With r2SCAN on HSE06 geometries, we obtain for the Os_Zr defect in monoclinic ZrO2 (charge 0, spin 1, about C1 symmetry, nucleus: Zr with 7 O at 2.06 to 2.33 Å, 3.36 Å from the atom with the most spin) (remark: hardly checked against measurements for such a metal; the isotropic part is numerically unsure by about 3 MHz; the isotropic part lacks core polarization; in a test radical the isotropic part was over 25% off the all-electron value) an isotropic ⁹¹Zr HFCC of -8.16 MHz.